Computed values

Crystal & Space group & System & Theory & Average volume per atom [Å³/atom] \\
\hline
NaLaTi2O6 & I-42m & at 4 GPa & MACE-MPA-0 (machine-learned potential) & 12 \\